Computed values

Formula	Space group	System	Method	Remark	Result
tetragonal MgPt<sub>5</sub>Al<sub>2</sub> intermetallic	I4/mmm	(100) surface, film 6.0 angstroms in thickness	HSE12	doubtful: it includes the strain energy of another functional's geometry	surface formation energy 1.79 J/m²
cubic Y<sub>6</sub>In<sub>2</sub>C (yttrium indium carbide)	Fm-3m	(111) surface, film 22.4 angstroms in thickness	r2SCAN+D3(BJ)-ATM+SOC	-	electronic DOS in a window of about ±0.2 eV centered on the Fermi energy 0.712 states/eV per atom
trigonal Ni<sub>2</sub>AgIn<sub>2</sub> intermetallic	P-3m1	(0001) surface, film 10.4 angstroms in thickness	HISS	-	electron work function 4.24 eV
hexagonal TaW<sub>4</sub>MoN<sub>6</sub> (tantalum tungsten molybdenum nitride)	P-6m2	-	r2SCAN+SOC	-	electronic DOS in a window of about ±0.4 eV centered on the Fermi energy 0.474 states/eV per atom
PbSnSSe	Cm	(010) surface, 4.2 Å film	DFT-r2SCAN	-	E<sub>vac</sub> − E<sub>CBM</sub> 3.77 eV
monoclinic Ni<sub>3</sub>Te<sub>2</sub>Se<sub>4</sub>	C2/m	(110) surface, film 10.8 angstroms in thickness	DFT-PBEsol	-	surface formation energy 0.86 J/m²
Sn3Ge4Si5	P1	neutral Ge vacancy (site 1 of 4), 24-atom cell, from the pure elements	DFT-PBEsol	-	ΔE<sub>f</sub> 1.22 eV
Cs4AuHCl2	P2/m	I substituting for Cl (site 1 of 2), 1 in 8	r2SCAN+D4	-	substitutional energy 0.69 eV